When BAs (F-43m) with Sn on 1.56% of the B sites (5.7×10²⁰ cm⁻³) (periodic array of neutral dopants, at the undoped r2SCAN lattice, site symmetry -43m) is calculated with DFT-r2SCAN (remark: not checked against measurements), the mean nearest-neighbour distance of tin is 2.425 angstrom, the off-centre displacement of tin is 0.00 angstrom and the mean radius R_1 of the replaced atom's first coordination shell in the dopant-free host is 2.072 angstrom.